First-principles data

FeCoPt2B2 (Fmm2) / PBEsol / density of electronic states g(E) within roughly 0.2 eV on either side of the Fermi level: 0.710 states/eV per atom / near-E_F spin polarization: -40.88 % / largest local magnetic moment (spin contribution): 2.270 Bohr magnetons
titanium niobium nitride (TiNbN2) (P4/mmm, No. 123) / PBEsol / density of electronic states g(E) within roughly 0.2 eV on either side of the Fermi level: 0.463 states/eV per atom / average Fermi velocity: 7.684 10⁵ m/s
SnGe (F-43m) / LDA+SOC (remark: doubtful) / density of electronic states g(E) within roughly 0.2 eV on either side of the Fermi level: 0.056 states/eV per atom
intermetallic NbRhCoAg (Pmmm, No. 47) / LDA / density of electronic states g(E) within roughly 0.2 eV on either side of the Fermi level: 0.242 states/eV per atom / average Fermi velocity: 3.788 10⁵ m/s
hafnium zirconium titanium nitride (HfZr2TiN4) (P2/m, No. 10), under biaxial strain of +3.6% in the (001) plane / r2SCAN / density of electronic states g(E) within roughly 0.2 eV on either side of the Fermi level: 0.373 states/eV per atom / energy relative to the unstrained structure: 39.84 meV per atom / mean in-plane stress σ_∥ (positive = tensile): 15.58 GPa
lead zirconium ruthenium oxide (Pb2ZrRuO6) (P4mm, No. 99), under 8 GPa / r2SCAN / density of electronic states g(E) within roughly 0.2 eV on either side of the Fermi level: 0.441 states/eV per atom / enthalpy relative to the Fm-3m phase: 49.28 meV per atom
titanium vanadium hafnium sulfide (TiVHfS6), sheet / PBE / density of electronic states g(E) within roughly 0.2 eV on either side of the Fermi level: 0.445 states/eV per atom / near-E_F spin polarization: 70.46 % / largest local magnetic moment (spin contribution): 0.869 Bohr magnetons
ThCr2Si2-type Ni2BaAs2, uniaxially strained by +2.4% along [110] / PBE / density of electronic states g(E) within roughly 0.2 eV on either side of the Fermi level: 0.731 states/eV per atom
tin bismuth niobium oxide (Sn2BiNbO6) (P4/mmm, No. 123) / SCAN / density of electronic states g(E) within roughly 0.2 eV on either side of the Fermi level: 0.222 states/eV per atom
intermetallic Co2PtNi (Cmmm, No. 65) / vdW-DF-C09 / density of electronic states g(E) within roughly 0.2 eV on either side of the Fermi level: 1.125 states/eV per atom / average Fermi velocity: 3.195 10⁵ m/s / near-E_F spin polarization: -66.79 % / largest local magnetic moment (spin contribution): 1.632 Bohr magnetons
delta-titanium(III) nitride, under biaxial strain of +1% in the (110) plane / PBEsol / density of electronic states g(E) within roughly 0.2 eV on either side of the Fermi level: 0.412 states/eV per atom / average Fermi velocity: 7.179 10⁵ m/s / energy relative to the unstrained structure: 3.126 meV per atom / mean in-plane stress σ_∥ (positive = tensile): 6.050 GPa
hafnium zirconium nitride (HfZr2N3) (P-3m1, No. 164) / PBE / density of electronic states g(E) within roughly 0.2 eV on either side of the Fermi level: 0.318 states/eV per atom
intermetallic NiCu5 (C2/m, No. 12), under biaxial strain of -2.25% in the (001) plane / LDA / density of electronic states g(E) within roughly 0.2 eV on either side of the Fermi level: 0.388 states/eV per atom / energy relative to the unstrained structure: 13.65 meV per atom / mean in-plane stress σ_∥ (positive = tensile): -9.452 GPa
NbSe2 (niobium(IV) selenide), sheet / LDA / density of electronic states g(E) within roughly 0.2 eV on either side of the Fermi level: 0.878 states/eV per atom
A15 SnTa3 / LAK / density of electronic states g(E) within roughly 0.2 eV on either side of the Fermi level: 1.029 states/eV per atom
LaPtIn (P-62m) / r2SCAN / density of electronic states g(E) within roughly 0.2 eV on either side of the Fermi level: 0.674 states/eV per atom